Simulation summary

Zr$_{5}$Fe$_{4}$Ag [P4/mmm, tetragonal] by r2SCAN meta-GGA -> mean Bader charge (Zr) 1.23 e, mean Bader charge (Fe) -1.26 e, mean Bader charge (Ag) -1.07 e
Ca$_{2}$Zn$_{7}$Ga [P-4m2, tetragonal] by r2SCAN meta-GGA -> mean Bader charge (Ca) 1.40 e, mean Bader charge (Zn) -0.36 e, mean Bader charge (Ga) -0.30 e
Ag2MoI4O14 [C2/c] by r2SCAN meta-GGA -> mean Bader charge (Ag) 0.78 e, mean Bader charge (Mo) 2.80 e, mean Bader charge (I) 2.70 e, mean Bader charge (O) -1.08 e
AcHBrCl [R3m] by r2SCAN+rVV10 -> mean Bader charge (Ac) 2.13 e, mean Bader charge (H) -0.66 e, mean Bader charge (Br) -0.71 e, mean Bader charge (Cl) -0.76 e
RbP$_{2}$IO$_{8}$ [C2/m, monoclinic] by r2SCAN meta-GGA -> mean Bader charge (Rb) 0.92 e, mean Bader charge (P) 3.84 e, mean Bader charge (I) 2.82 e, mean Bader charge (O) -1.43 e
TiPtP [Pnma, orthorhombic] by r2SCAN meta-GGA -> mean Bader charge (Ti) 1.45 e, mean Bader charge (Pt) -0.77 e, mean Bader charge (P) -0.68 e
KBaFeO3 [Cmce] by r2SCAN+U -> mean Bader charge (K) 0.83 e, mean Bader charge (Ba) 1.55 e, mean Bader charge (Fe) 1.70 e, mean Bader charge (O) -1.36 e
Ti$_{3}$Nb$_{2}$Mo$_{3}$ [Immm, orthorhombic] by r2SCAN meta-GGA -> mean Bader charge (Ti) 1.06 e, mean Bader charge (Nb) 0.04 e, mean Bader charge (Mo) -1.09 e